Computed values

SF₆/wz-ZnO(10-10) (clean), adsorbed without dissociation, 0.75/nm² by rev-vdW-DF2//r²SCAN+rVV10 (remark: not checked against measurements) → E_slab+ads − E_slab − E_ads,free -0.22 eV
fluorinated hexagonal La₂O₃(0001) with F in a reconstructed form, after substituting 2 F for each of 2.5 O per nm², reaction O(surface) + F2(g) → 2 F(surface) + 1/2 O2(g), lateral cell area of 1.20 nm² by HSE06//r²SCAN+rVV10 (remark: not checked against measurements; a rebuilt layer, which a real surface needn't reach) → coverage-averaged reaction energy, 0 → this coverage -5.23 eV
reactant complex of the gas-phase protolysis NbH3Cp2 + HCOOH → NbH2(HCOO)Cp2 + H2, spin multiplicity 1 by PW6B95-D3(BJ)//ωB97X-D3(BJ) (remark: not checked against measurements) → 298 K enthalpy referenced to the isolated reactants -36.7 kJ/mol
a-In-Ga-O (cation ratio In:Ga = 1:5), O atom (bonded to 3 Ga; 3.39 Å from the defect) at interstitial H (charge +1; as a hydroxyl; nearest metals Ga at 2.4 Å, Ga at 2.5 Å, Ga at 2.6 Å, Ga at 2.8 Å and Ga at 3.1 Å) by DFT-r2SCAN (remark: such values missed their lab check; a learned potential made the glass; includes a lasting rearrangement of the glass) → ¹⁷O QCC (C_Q) 4.78 MHz, quadrupolar asymmetry 0.09
interstitial C near the SiO₂/4H-SiC interfaces on both polar faces (model 3), 0.6 Å into the amorphous SiO2 from interface 2, the C face, (000-1), of 4H-SiC against SiO2, bonded to 1 C + 1 O at charge +2, bonded to 1 C + 1 H + 2 Si at charge -2 by HISS (remark: one site in one model; includes a wider rearrangement of the stack; the defect moves or rebonds away from this site; not converged with the cell's size; the same calculation in HSE06 missed its lab check) → U_eff (q = +1) 0.98 eV, U_eff (q = 0) 1.99 eV
Si on Hf's site near the interface of monoclinic HfO2(001) on amorphous SiO2, depth 0.4 Å into m-HfO₂ measured from interface 2, 7 O neighbours by DFT-r2SCAN (remark: one site in one model; includes a wider rearrangement of the stack; the same calculation in HSE06 missed its lab check) → U_eff (q = 0) 4.32 eV
CoCl₂* → CoCl* + Cl* on Co-precovered, Si-terminated CoSi₂(111) (5.4 Co/nm²), simulation cell of 1.12 nm² in the surface plane by harmonic transition-state theory on rev-vdW-DF2 (remark: this method missed its lab check on clean surfaces' barriers) → lg(k_fwd/s⁻¹) at 200 °C 7.6, lg(k_fwd/s⁻¹) at 300 °C 8.5, lg(k_fwd/s⁻¹) at 400 °C 9.1, log10 of the reverse rate coefficient in s⁻¹ per surface site at 300 °C, for unit coverages of the reacting species 10.1, log10 of the probability of reaction per surface impingement from the gas at 300 °C 0.0
ZrO₂(-111) (monoclinic, hydroxylated, bridging OH at 4.5 nm⁻²), C atom (bonded to H, 2 C and Hf; one of 2 alike) of intact adsorbed HfCp(NMe2)3, coverage = 0.75/nm2 by PBEsol ΔSCF on r²SCAN+rVV10 geometries (remark: not checked against measurements; partly dissociated, with a bond stretched by over 18%; at best metastable, as a reacted form is lower; a bond of the surface opens) → C 1s binding energy shift relative to C bonded to H, 2 C and Hf in gas-phase HfCp(NMe2)3 -1.56 eV